Computed values

tetragonal Cd$_4$Y$_5$ (I4/mmm) | r2SCAN meta-GGA (remark: the magnetic order is undecided) | largest atomic moment: 0.34 μB | magnetisation: 0.00 T | size of the spin polarisation at Fermi level: 0.0 % | lead of parallel spins over the best other order: -1 meV per magnetic atom
monoclinic CoF$_6$Ni (C2/m) | r2SCAN+U fit to orders, Monte Carlo | Néel temperature by the fit to orders: 186 K
tetragonal Cu$_4$S$_5$Sn (I$\bar{4}$) | GGA-PBEsol | energy of formation: -0.34 eV per atom
orthorhombic barium disilicide | diffusion Monte Carlo on cohesion (with LDA's fixed nodes, against r2SCAN+rVV10) | correction by diffusion Monte Carlo to the cohesive energy: -0.31 eV per atom
Sc2(BO3)F3 (R32) | DD-r2SCANH | excess of the least direct gap over the band gap by DD-r2SCANH: 0.00 eV
trigonal Br$_2$Mg$_4$S$_3$ (P$\bar{3}$m1) | r2SCAN+rVV10 | energy of formation: -1.70 eV per atom
MgVICl3 (C2/m) | r2SCAN+U | energy of formation: -1.65 eV per atom
orthorhombic Fe$_6$Li$_5$P$_6$ (Cmm2) | r2SCAN meta-GGA | net moment: 0.00 μB per atom
tetragonal Ga$_2$Ge$_3$Ru$_3$ (P$\bar{4}$n2) | r2SCAN meta-GGA | density: 9.25 g/cm³ | cohesive energy: 4.88 eV/atom
cubic CeRh$_3$ (Pm$\bar{3}$m) | GGA-PBE | shear modulus: 72.1 GPa | Young's modulus: 190 GPa
CsCrF3 (I4/mcm) | r2SCAN+U | largest atomic moment: 3.07 μB | lead of parallel spins over the best other order: -7 meV per magnetic atom
ZnBe4O5 (P21) | r2SCAN meta-GGA | computed least direct gap: 5.65 eV